Calculated properties

Q: What does HSE06 give for Cr substituting for B in Mg3BN3 (P63/mmc) (1 in 8)?
A: The substitution energy is 4.01 eV.

Task: estimate the r2SCAN+D3(BJ) result for Ir_Ti in 1T-TiS2 (substitution level 1/9).
Answer: substitution energy 3.77 eV